When tetragonal Ba₃Sn₂ [P4₃2₁2] is calculated with HSE06, the calculated E_gap is 0.82 eV.
We ran PBEsol on monoclinic In₂GaAlSe₆ [C2/c] and found that its mean atomic volume is 25.7 Å³ per atom.
We ran PET-OMat-S (machine-learned potential) on monoclinic CrRu₅ [Cm] and found that its mean atomic volume is 13.5 Å³ per atom.
When orthorhombic SrPtSn₃ [Fmm2] is calculated with HSE06, the mean atomic volume is 26.1 Å³ per atom.
When S substituting for Se (6-fold site) in a sheet of Bi2Se2Te (1 in 14) is calculated with r2SCAN-L, the calculated maximum bandgap in the neighbourhood of the Fermi energy is 1.129 eV and the calculated electronic gap between occupied and empty levels is 1.129 eV.
When hexagonal Zr₃GeN₂ [P6₃/mmc] is calculated with r2SCAN+SOC, the DOS within ~0.4 eV of EF is 0.330 states/eV per atom.
When the (001) surface of CaNiIn2 [Cmcm] (3.8 Å film) is calculated with HSE06, the DOS within ~0.2 eV of EF is 0.790 states/eV per atom.
When the (001) surface of RuN2 [Pnnm] (5.3 Å film) is calculated with optPBE-vdW, the surface formation energy is 1.60 J m-2.